* tetragonal NiU₄Si₃ [I4/mcm]: r2SCAN maximum local moment m_max 1.52 μ_B, magnetization 0.00 T, absolute spin polarisation at the Fermi level 0.0 %, min(E_non-FM) − E_FM -14 meV per magnetic atom
* tetragonal GaMn₂TiN [P4/mmm]: r2SCAN maximum local moment m_max 3.15 μ_B, magnetization 0.00 T, absolute spin polarisation at the Fermi level 0.0 %, min(E_non-FM) − E_FM -38 meV per magnetic atom